When orthorhombic PdPtS2 (Pmna, orthorhombic) is calculated with HSE06 hybrid DFT, the computed VBM–CBM gap is 1.26 eV. When orthorhombic BaSe3Zr (Pnma, orthorhombic) is calculated with r²SCAN+rVV10, the magnitude of the Zr quadrupole coupling constant is 5.04 MHz and the position of the highest-frequency peak in the zirconium NQR spectrum is 1.50 MHz. We ran r²SCAN+rVV10 on triclinic Ag2Cl6Ru (P-1, triclinic) and found that its m_e* at 11° from [10−1] is 1.4 mₑ, its conduction-band effective mass at 6° to the b direction is 2.5 mₑ and its m_e* at 2° from [1−11] is 3.8 mₑ. When hexagonal perovskite Ba3CeO9Ru2 is calculated with r2SCAN meta-GGA, the average ruthenium spin moment with its induced spin polarisation included is 1.36 Bohr magnetons.